Si(100)-(2×1) with the dangling bond of each dimer atom saturated by H, band of the bend of CH bonded to two C and Ru (mixed with the C-C stretch of CH bonded to two C and Ru; the 4th highest in wavenumber of 6 such; 2 modes per cell) at the reacting site after the step Si-H* + RuCp2 → Si-Ru(C5H5)* + CpH, 1.2 nm² supercell by GGA-PBEsol (remark: not checked against measurements; the product may have lower forms) -> surface-normal component of the infrared intensity per cell 2.8 km/mol